First-principles data

## orthorhombic SrPt (Cmcm, no. 63)
r2SCAN+rVV10 results
mass per unit volume: 9.06 g/cm3
decomposition energy (negative if stable): 24 meV per atom
cohesive energy Ec: 4.86 eV atom⁻¹
DOS at the Fermi level: 0.14 per eV per atom

## orthorhombic CaIn7Sn (Fmm2, no. 42)
PBEsol results
mass per unit volume: 6.92 g/cm3
DOS at the Fermi level: 0.50 per eV per atom

## orthorhombic NaNbO2F2 (Cmc21, no. 36), no spin
r2SCAN+rVV10 results
mass per unit volume: 3.80 g/cm3
cohesive energy Ec: 5.66 eV atom⁻¹

## trigonal Li3CoF5 (P3, no. 143)
r2SCAN+U results
mass per unit volume: 3.42 g/cm3
decomposition energy (negative if stable): 26 meV per atom

## cubic Rb2AgRhF6 (Fm-3m, no. 225)
r2SCAN+rVV10 results
mass per unit volume: 5.15 g/cm3
decomposition energy (negative if stable): -33 meV per atom
cohesive energy Ec: 3.89 eV atom⁻¹

## cubic MgIrSn (F-43m, no. 216)
PBEsol results
mass per unit volume: 9.25 g/cm3
DOS at the Fermi level: 0.51 per eV per atom

## rhombohedral Ba4Ta2WO12 (R-3m, no. 166)
r2SCAN results
mass per unit volume: 7.80 g/cm3
decomposition energy (negative if stable): 32 meV per atom
cohesive energy Ec: 6.62 eV atom⁻¹

## YNbCo2Ge2Si2 (Pmma)
r2SCAN results
mass per unit volume: 6.73 g/cm3
decomposition energy (negative if stable): 231 meV per atom
cohesive energy Ec: 5.04 eV atom⁻¹
DOS at the Fermi level: 0.34 per eV per atom

## HfTa12O29 (I-4m2)
r2SCAN results
mass per unit volume: 8.49 g/cm3
decomposition energy (negative if stable): 68 meV per atom
cohesive energy Ec: 7.37 eV atom⁻¹
DOS at the Fermi level: 0.12 per eV per atom

## MgRh6As4 (R-3m)
r2SCAN results
mass per unit volume: 8.36 g/cm3
decomposition energy (negative if stable): 223 meV per atom
cohesive energy Ec: 4.54 eV atom⁻¹
DOS at the Fermi level: 0.58 per eV per atom

## monoclinic NbTeI (C2/m, no. 12)
r2SCAN+rVV10 results
mass per unit volume: 6.60 g/cm3
decomposition energy (negative if stable): 10 meV per atom
cohesive energy Ec: 4.19 eV atom⁻¹
DOS at the Fermi level: 0.34 per eV per atom

## hexagonal LiScB2C2 (P-6m2, no. 187)
r2SCAN results
mass per unit volume: 3.23 g/cm3
cohesive energy Ec: 6.05 eV atom⁻¹
DOS at the Fermi level: 0.179 per eV per atom